With r²SCAN, we obtain for the (100) surface of In5PAs2Sb2 (Imm2) (4.4 Å film) a theoretical energy band gap of 1.69 eV.
With r²SCAN+D3(BJ), we obtain for monoclinic TaNi2Te3 (P2_1/m, No. 11) a theoretical energy band gap of 0.00 eV.
Calculations on orthorhombic Nb5VMoMn (Amm2, No. 38) with r²SCAN yield a density of 8.557 g/cm³, a mean nearest-neighbour distance of 2.718 Å, a lattice parameter a of 3.169 Å, a lattice constant b of 6.341 Å, a lattice constant c of 12.87 Å and a mean separation ⟨d⟩ between niobium and its 14 closest neighbors of 2.948 Å.
Calculations on monoclinic Sc4FeTe(001) surface (C2/c, No. 15) (10.1 Å slab) with HSE06 yield an electron work function of 3.27 eV.
With PBEsol, we obtain for a neutral Sb antisite on the P site in monoclinic In6P2As3Sb (P2/m, No. 10) (24-atom host supercell) a density of states N(E) averaged over approximately EF ± 0.4 eV of 0.454 states/eV per atom.
With HSE06+D3, we obtain for trigonal Al3GaS4F4 (P3m1, No. 156) a CBM effective mass of 0.36 m0.
Calculations on monoclinic Li2TlAsSe3S (Cm, No. 8) with PBEsol yield a CBM effective mass of 0.85 m0.
With HSE06, we obtain for a neutral Pt-on-Cu antisite (next to 8 Cu, 3 Ni and 1 Pt) in PtNiCu6 (C2/m) (32-atom cell) a density of states N(E) averaged over approximately EF ± 0.4 eV of 0.288 states/eV per atom.